Simulation summary

| Compound | Space group | Case | Theory | Remark | Result |
|---|---|---|---|---|---|
| ZnZr6N4 | Cmcm | palladium at an interstitial site | r2SCAN meta-GGA | with one Zn atom pushed out of its site, with the framework broken | binding energy of an extra palladium atom to the host lattice -3.84 eV |
| Mg2Sn2As3P | C2 | palladium at an interstitial site | r²SCAN+rVV10 | - | binding energy of an extra palladium atom to the host lattice -0.48 eV; ΔV_rel(Pd_i) 8.3 Å3; M_tot(host cell + one Pd atom) − M_tot(host cell) 0.00 μ_B |